First-principles data

Formula  Theory  ΔE(terrace → step foot) [eV]
isolated Mg adatom at the A-type step (square microfacet) of Zn(0001)  RPBE  -0.756
single Fe adatom at a close-packed step on the Au(100) surface  r²SCAN+rVV10  -0.170